When Va$_\text{Zr}^{×}$ in Zr$_{26}$Pd$_{21}$Cu$_5$Sn$_{26}$ (space group #146) (zirconium chemical potential at its upper limit) is calculated with r²SCAN, the E$_f$ is 0.46 eV. When Va$_\text{Ag}^{×}$ in Cs$_{12}$LiAg$_5$BiTa$_5$Te$_{20}$Se$_4$ (space group #22) (silver chemical potential at its upper limit) is calculated with r2SCAN+rVV10, the E$_f$ is 1.31 eV. We ran r²SCAN on a neutral Cd vacancy in Rb2CdSn2S4 (space group Iba2) (Cd-rich) and found that its E$_f$ is 1.76 eV. We ran r2SCAN+D4 on Va$_\text{S}^{×}$ in MoS (space group #176) (sulfur chemical potential at its upper limit) and found that its E$_f$ is 2.81 eV. When Va$_\text{Cu}^{×}$ in CaY$_3$CuAu$_3$Si$_4$ (space group #63) (copper chemical potential at its upper limit) is calculated with r²SCAN, the E$_f$ is 0.90 eV. When Va$_\text{Th}^{×}$ in Sr$_6$BeTh$_6$F$_{30}$ (space group #148) (thorium chemical potential at its upper limit) is calculated with r2SCAN+rVV10, the E$_f$ is 3.76 eV. When Va$_\text{V}^{×}$ in Ba$_3$V$_6$O$_{17}$(O$_2$) (space group #1) (vanadium chemical potential at its upper limit) is calculated with r²SCAN, the E$_f$ is 8.77 eV. When a neutral O vacancy in CoTi2Ta3O12 (space group Cmmm) (O-rich) is calculated with r²SCAN, the E$_f$ is 5.59 eV.